Computed values

With rMS-RPBEl, we obtain for Hf substituting for Ti (site 1 of 2) in Ti2Si2MoC5 [P3m1] (1 in 8) a density of states within about 0.4 eV of the Fermi level of 0.301 states/eV per atom.
With DFT-LDA, we obtain for selenium substituting for tellurium (3-fold site) in Cr4VTe8 [P-3m1, trigonal] (1 in 16) a density of states within about 0.4 eV of the Fermi level of 0.646 states/eV per atom, a spin polarisation near the Fermi level of 68.78 %, a net spin moment of the cell of 26.25 μB and a largest spin moment on one atom of 3.008 μB.
Calculations on Hf2TiNi4Si4 [Immm] with HSE06 hybrid DFT yield a density of states within about 0.4 eV of the Fermi level of 0.245 states/eV per atom.
With HSE06 hybrid DFT, we obtain for TaMo [I4/mmm, tetragonal] a density of states within about 0.4 eV of the Fermi level of 0.536 states/eV per atom.
Calculations on Cr4AgZnSe8 [F-43m, cubic] with HSE06 hybrid DFT yield a density of states within about 0.4 eV of the Fermi level of 0.234 states/eV per atom, a spin polarisation near the Fermi level of 38.13 % and a largest spin moment on one atom of 3.139 μB.
With optB88-vdW, we obtain for CaZnSn [Cmcm, orthorhombic] a density of states within about 0.4 eV of the Fermi level of 0.241 states/eV per atom.
Calculations on Co2AgCu [P3m1, trigonal] with N12 yield a density of states within about 0.4 eV of the Fermi level of 0.795 states/eV per atom, a spin polarisation near the Fermi level of -55.80 % and a largest spin moment on one atom of 1.596 μB.
Calculations on 4H hexagonal silver with LAK yield a density of states within about 0.4 eV of the Fermi level of 0.272 states/eV per atom.
With DFT (PBEsol), we obtain for bismuth substituting for molybdenum (site 2 of 5) in Ta2WMo5N8 [P3m1, trigonal] (5% Bi) a density of states within about 0.4 eV of the Fermi level of 0.385 states/eV per atom.
Calculations on Ag7Al [P-1, triclinic] with DFT-LDA yield a density of states within about 0.4 eV of the Fermi level of 0.274 states/eV per atom.
Calculations on aluminum substituting for zinc (site 1 of 3) in Ca2PdZn4Si3 [P-4m2, tetragonal] (1 in 12) with r2SCAN meta-GGA yield a density of states within about 0.4 eV of the Fermi level of 0.280 states/eV per atom.
With DFT (PBEsol), we obtain for Sr2Ti2AsSbOF2 [I4mm, tetragonal] a density of states within about 0.4 eV of the Fermi level of 0.380 states/eV per atom.